Simulation summary

PBEsol on HSE06 geometries predicts that an Al-site vacancy next to a Hf atom occupying an Al lattice site in sapphire (Al2O3) (charge -3, spin 1/2, about C1 symmetry, nucleus: O with 3 Al at 1.81 to 1.93 Å and 1 Hf at 2.15 Å, 2.15 Å from the atom with the most spin) has an isotropic hyperfine parameter a for ¹⁷O of 4.51 MHz, a ¹⁷O dipolar hyperfine coupling T (A∥ = a_iso + 2T) of -3.76 MHz, a ¹⁷O quadrupolar coupling constant CQ of 1.88 MHz and a N↑ − N↓ in the atom's Voronoi cell of 0.055 electrons.
DD-PBE0 on HSE06 geometries gives an Ag atom occupying a Ga lattice site in beta-Ga2O3 (charge 0, spin 1, on the Ga site with 6 O at a mean 2.00 Å, about Cs symmetry, nucleus: O with 2 Ga at 1.81 to 1.82 Å and 1 Ag at 2.08 Å, 2.08 Å from the atom with the most spin) an isotropic hyperfine parameter a for ¹⁷O of -46.8 MHz, a ¹⁷O dipolar hyperfine coupling T (A∥ = a_iso + 2T) of -11.8 MHz, a ¹⁷O quadrupolar coupling constant CQ of 7.53 MHz and a N↑ − N↓ in the atom's Voronoi cell of 0.136 electrons.
DD-PBE0 on HSE06 geometries predicts that an Y atom occupying a Hf lattice site next to a F atom occupying an O lattice site in HfO2 [No. 29] (charge +1, spin 1/2, on the O site with 3 Hf at a mean 2.10 Å, about C1 symmetry, nucleus: O with 3 Hf at 2.04 to 2.28 Å, 2.39 Å from the atom with the most spin) (remark: the electron may be partly the host's own) has an isotropic hyperfine parameter a for ¹⁷O of -32.1 MHz, a ¹⁷O dipolar hyperfine coupling T (A∥ = a_iso + 2T) of -42.5 MHz, a ¹⁷O quadrupolar coupling constant CQ of -4.21 MHz and a N↑ − N↓ in the atom's Voronoi cell of 0.259 electrons.
r2SCAN on HSE06 geometries predicts that a Mn atom occupying a Zr lattice site in monoclinic ZrO2 [No. 14] (charge +2, spin 1/2, about C1 symmetry, nucleus: O with 1 Mn at 1.87 Å and 2 Zr at 2.10 Å, 1.87 Å from the atom with the most spin) (remark: the ground state is unsure; may be spin-contaminated; in a test radical the isotropic part was over 25% off the all-electron value) has an isotropic hyperfine parameter a for ¹⁷O of -1.17 MHz and a ¹⁷O dipolar hyperfine coupling T (A∥ = a_iso + 2T) of 10.8 MHz.
hybrid DFT (HSE06) predicts that a Si atom occupying a Ge lattice site next to a Ga atom occupying a Ge lattice site in argutite (GeO2) (charge +1, spin 1, about Cs symmetry, nucleus: O with 2 Ge at 1.86 to 1.87 Å and 1 Ga at 1.93 Å, 2.7 Å from the atom with the most spin, mean of 2 alike) has an isotropic hyperfine parameter a for ¹⁷O of -1.44 MHz, a ¹⁷O dipolar hyperfine coupling T (A∥ = a_iso + 2T) of -2.28 MHz, a ¹⁷O quadrupolar coupling constant CQ of 7.24 MHz, an asymmetry parameter η of 0.12, a N↑ − N↓ in the atom's Voronoi cell of 0.029 electrons and a site-projected net spin of s character (PAW sphere) of 0.001 electrons.
r2SCAN on HSE06 geometries gives an O-site vacancy next to a Si atom occupying a Hf lattice site in HfZrO4 [No. 7] (polar orthorhombic phase, Hf and Zr in alternate (001) planes, charge -1, spin 1/2, on the O site with 2 Hf and 1 Zr at a mean 2.11 Å, about C1 symmetry, nucleus: O with 1 Si at 1.73 Å, 1 Hf at 2.09 Å and 1 Zr at 2.28 Å, 1.73 Å from the atom with the most spin) (remark: in a test radical the isotropic part was over 25% off the all-electron value) an isotropic hyperfine parameter a for ¹⁷O of -18.7 MHz and a ¹⁷O dipolar hyperfine coupling T (A∥ = a_iso + 2T) of -5.34 MHz.
r2SCAN on HSE06 geometries predicts that Na on Mg's site next to a vacancy of Mg in MgO [Fm-3m] (charge 0, spin 3/2, about Cs symmetry, nucleus: O with 5 Mg at 2.04 to 2.08 Å, 3.05 Å from the atom with the most spin, mean of 2 alike) (remark: in a test radical the isotropic part was over 25% off the all-electron value) has an isotropic hyperfine parameter a for ¹⁷O of -7.12 MHz and a ¹⁷O dipolar hyperfine coupling T (A∥ = a_iso + 2T) of -6.08 MHz.